DFT results

gaseous [GaH2(SH)]2 | PBE0-D3(BJ) | dipole moment μ 1.58 D | orbital energy of the HOMO -8.03 eV | calculated E_gap (HOMO-LUMO) 7.30 eV | zero-point vibrational correction 129.4 kJ/mol | molar entropy under standard conditions of pressure, 298 K 375 J/(mol K) | harmonic frequency of the strongest IR band 708 cm-1
gas-phase reaction Sn(CH2SiMe3)Cl3 → SnCl3 + CH2SiMe3 | a collision-limit estimate on ωB97M-V//PBE0-D3(BJ) (remark: not checked against measurements) | log10 of an upper bound on the high-pressure rate constant in s⁻¹ at 200 °C -12.3 | log10 of an upper bound on the high-pressure rate constant in s⁻¹ at 300 °C -6.5 | log10 of an upper bound on the high-pressure rate constant in s⁻¹ at 400 °C -2.5
H atom transfer from adsorbed COOH to the Si-terminated NbSi2(10-12) surface, leaving CO2* | harmonic transition-state theory on r2SCAN+rVV10//rev-vdW-DF2 (remark: the same calculation in rev-vdW-DF2 missed its lab check on barriers) | log10 of the forward rate constant in s⁻¹ at 200 °C 5.7 | log10 of the forward rate constant in s⁻¹ at 300 °C 7.0 | log10 of the forward rate constant in s⁻¹ at 400 °C 7.9
rutile cell of 12 TiO2 formula units in which 2 Zn and 4 Ta occupy Ti sites, lowest arrangement found, stress-free, space group Cmm2, the ideal rutile cell's axes a ≤ b, single domain at 0 K and fixed strain | DFT-PBEsol (remark: the same calculation in r2SCAN+rVV10 missed its lab check; undoped rutile TiO2 comes out much too soft) | large-signal ε_r (E ∥ b, ±1 MV/cm) 89.3 | induced polarization ΔP along b at E = 1 MV/cm 7.82 μC/cm2 | dielectric energy density at an applied field of 1 MV/cm in the b direction 3.88 J/cm³
O(ads) on bare p(2×2) Ge(100) with buckled Ge–Ge dimers, surface coverage 0.78 /nm² | r2SCAN+rVV10 (remark: a bond of the surface opens) | shortest bond from adsorbate O to surface Ge 1.74 Å
beta-Ga2O3 [C2/m], C_O–Zn_Ga pair, charge +3, at a 4-fold site of Ga and a 3-fold site of O, C1 symmetry, local vibrational mode: the highest of 3, mainly a stretch of O-C | DFT (r2SCAN) | fraction of the mode's kinetic energy localized on the defect's C atom 0.73 | fraction of the mode's kinetic energy on one O atom 1.27 Å from the defect C atom 0.20 | fraction of the mode's kinetic energy on one O atom 1.29 Å from the defect C atom 0.04
CHC on O-precovered Ir(111) (7.8 O/nm²), 1.03 nm² surface supercell | optB88-vdW//rev-vdW-DF2 (remark: the same calculation in rev-vdW-DF2 missed its lab check on clean surfaces) | reaction energy of formation from gaseous CH4 and gaseous H2 3.90 eV | ΔΔE_ads vs. clean surface (positive = weaker binding) 1.28 eV
appearance of F⁺ from gaseous YFCl2 under electron impact (co-products: YCl2 + 2 e⁻) | CCSD(T)//ωB97X-D3(BJ) (remark: not checked against measurements) | E_th (thermochemical, 0 K) 24.16 eV
polar Pca2₁ phase of ZrO2 with 6.25 cat.% Sc and 6.25 cat.% V, zero stress, one Zr28Sc2V2O64 special quasirandom structure (SQS) | DFT (r2SCAN) (remark: not checked against measurements) | Hill average of the bulk modulus, K_H 175 GPa | Hill average of the shear modulus, μ_H 80 GPa
Si0.5Ge0.5(100)-(2×1), with one H on each dimer atom, surface Si atom (bonded to H and 2 Ge, and to F of the adsorbate; 0.1 Å above the adsorbate-free surface's top heavy atom) beside reacted XeF2 (split into Xe (with no bond to the surface), F (on Si) and F (on Ge)), coverage 0.82 per nm² | r2SCAN+rVV10 (remark: one random arrangement of the alloy; other products may be lower) | bond length d(Si-H) 1.49 Å | distance from Si to its nearest bonded Ge neighbour 2.37 Å | d_max(Si–Ge) 2.38 Å | d(Si–F_ads) 1.61 Å
Heusler Au2InSc, DFT-r2SCAN optimised crystal structure | HSE06 + Boltzmann transport with a constant mean free path (remark: the same calculation in r2SCAN missed its lab check; the mean Hall coefficient's sign depends on the scattering that is assumed) | normal Hall coefficient at 295 K (low field, negative for n-type conduction) 0.859 ×10⁻¹⁰ m³/C
cubic AsB, Ru_B | hybrid DFT (HSE06) (remark: unreliable, as a larger cell changes the relaxation energy greatly) | average phonon energy ⟨ħω⟩ for hole trapping at a defect of charge 0 32 meV
OH-covered wurtzite ZnO(10-10) with 3.0 terminal OH nm⁻², 3.0 bridging OH nm⁻² and 3.0 H2O nm⁻², band of the wag of OH2 bonded to Zn (mixed with the rock of OH2 bonded to Zn; 4 modes per cell), 1.3 nm² supercell | DFT-PBEsol (remark: such values missed their lab check in r2SCAN+rVV10) | harmonic freq. (intensity-weighted avg.) 1090 cm-1
the gas-phase dissociative ionization e⁻ + Mo(O)HCl → MoOCl + H⁺ + 2 e⁻ | PBE0-D3(BJ)//ωB97X-D3(BJ) (remark: not checked against measurements) | E_th (thermochemical, 0 K) 16.44 eV
β-N4Si3, B_Si–C_N pair, charge 0, on the N site with 3 Si at 1.73 Å, atom: Si with 3 N at 1.72 to 1.74 Å and 1 C at 1.89 Å, 1.9 Å from the defect | HSE06 ΔSCF on r2SCAN geometries (remark: such values missed their lab check; the frozen core may make Si's shifts 10 to 20% too large) | Si 2p core-level binding energy shift from the defect-free crystal -0.31 eV
Pca2₁ Hf0.5Zr0.5O2 with 6.25% Y on cation sites, compensated by vacancies on 1.56% of O sites, (111) epitaxial film, biaxial strain of -1%, alloy modelled by one Hf15Zr15Y2O63 SQS, spatially uniform switching via a tetragonal structure | HSE06 on r2SCAN+rVV10 geometries (remark: not checked against measurements; probably an upper bound) | energy barrier for polarization reversal 46.5 meV per formula unit
isolated neutral W–Pb diatomic system, head-on impact, CM-frame energies, lowest electronic state obtained | scalar-relativistic LDA (remark: not checked against measurements) | closest-approach distance at 300 eV 1.030 Å | closest-approach distance at 1000 eV 0.784 Å | closest-approach distance at 3000 eV 0.592 Å
gas-phase reaction PtCl2(PMe3)2 → PtCl(PMe3)2 + Cl | r2SCAN-D4//PBE0-D3(BJ) (remark: not checked against measurements) | BDE_298 380.9 kJ/mol
wurtzite Al0.75Sc0.25N:Be (12.5% of cation sites) with compensating N vacancies (4.17% of N sites), zero stress, one Al30Sc12Be6N46 special quasirandom structure (SQS) | r2SCAN+rVV10 | volume/cation 22.05 Å^3 | ratio of the c to the a lattice parameter 1.549 | internal parameter u averaged over the cell 0.3924
an isolated pair of neutral Ca and Ir atoms, lowest electronic state found, head-on collision, by centre-of-mass energy | scalar-relativistic CCSD(T) (remark: not checked against measurements) | closest-approach distance at 300 eV 0.848 Å
O2 adsorbed on bare GaN(10-10), coverage 1.01 per nm², intact | rev-vdW-DF2//r2SCAN+rVV10 (remark: not checked against measurements) | adsorption energy, defined as E(adsorbate/surface) − E(surface) − E(free adsorbate) -0.75 eV
AbbA CbA-stacked antiparallel heterobilayer of SnS2 on GaS, stacking sequence read from the bottom up, capital letters denote anions, lattice-matched by strain | r2SCAN+rVV10 (remark: not checked against measurements) | energy with respect to the AbbA BaC stacking configuration 1.13 meV per unit cell | interlayer separation measured between the facing planes of atoms 3.127 Å | electrostatic potential offset between vacuum plateaus (top minus bottom) -15.4 mV | interlayer shear phonon frequency with the layers treated as rigid 17.0 cm-1 | rigid-layer compressional mode frequency 30.1 cm-1 | interlayer charge transfer (electrons moved from the lower to the upper layer) 0.64 ×10¹² cm⁻²
bare Si0.5Ge0.5(100), with buckled dimers (p(2×2)) versus amorphous SiO2 with 4.1 OH per nm², initial uptake of Si2H6 with no inhibitor, partial pressure of the precursor: 10 Pa | transition-state theory on HSE06-D3(BJ)//r2SCAN+rVV10 (no better than guessing on published processes) (remark: r2SCAN+rVV10 missed its lab check on sticking probabilities; first steps on ideal surfaces, not a film's selectivity; one patch of a glass that a learned potential made; the limits are for a further step that takes 1 s or no time; the slab has a lower form; this approach missed its lab check on selectivity) | lower bound of the base-10 logarithm of the relative uptake rate on bare SiGe versus SiO2 at 400 °C 9.6 | lower bound of the base-10 logarithm of the relative uptake rate on bare SiGe versus SiO2 at 500 °C 6.9 | lower bound of the base-10 logarithm of the relative uptake rate on bare SiGe versus SiO2 at 600 °C 5.4 | log10 uptake rate ratio (bare SiGe over SiO2, 400 °C, upper bound) 10.7 | log10 uptake rate ratio (bare SiGe over SiO2, 500 °C, upper bound) 9.3 | log10 uptake rate ratio (bare SiGe over SiO2, 600 °C, upper bound) 8.3
reaction Rh(cod)(Cp)* → Rh(cyclo[CCH2CH2CHCHCH2CH2CH])(Cp)* + H* on Rh(211), cod: 1,5-cyclooctadiene | harmonic transition-state theory on r2SCAN+rVV10//rev-vdW-DF2 (remark: the same calculation in rev-vdW-DF2 missed its lab check on barriers; the slab's lower magnetic state isn't used) | log10 of the forward rate constant in s⁻¹ at 200 °C 10.5 | log10 of the forward rate constant in s⁻¹ at 300 °C 11.0 | log10 of the forward rate constant in s⁻¹ at 400 °C 11.3 | log10 of the reverse rate constant in s⁻¹ at 300 °C, per site at unit coverages -5.2 | log10 of the reaction probability per gas-surface collision at 300 °C 0.0